DFT results

Within LAK on r²SCAN geometries, an In atom (bonded to 6 O; 3.75 Å from the defect) at an O vacancy (charge +2; the missing O was bonded to 4 In; nearest metals In at 2.2 Å, In at 2.2 Å, In at 2.7 Å, In at 3.4 Å and In at 3.7 Å) in amorphous In-Ga-Zn oxide (In:Ga:Zn = 4:1:1) (remark: such values missed their lab check, which had only other elements; a learned potential made the glass; includes a lasting rearrangement of the glass; the sign means little, as η is near 1) is found to have a ¹¹⁵In quadrupolar coupling constant C_Q of 206 MHz.